GLLB-SC run on C12O12Ru4S4 [I-43m, no. 217], at 4.5 GPa (remark: doubtful) finished: directional harmonic mean hole mass ⟨1/m_h*⟩⁻¹ = 4.972 m_e
mBEEF run on CrCoGe [P6_3/mmc, no. 194] finished: electronic density of states near the Fermi level (within about 0.2 eV) = 0.512 states/eV per atom, spin polarization ratio near the Fermi energy = 35.17 %, maximum local spin moment = 2.915 Bohr magnetons